Br(Se) (next to 3 Mg and 1 Zn) in MgCd2ZnSe4 (P3m1) (sublattice concentration 1/16) was studied in r²SCAN, where its calculated largest eigenvalue gap in the neighborhood of the Fermi level equals 1.278 eV and its calculated energy of the lowest unoccupied state relative to the highest occupied state equals 0.000 eV.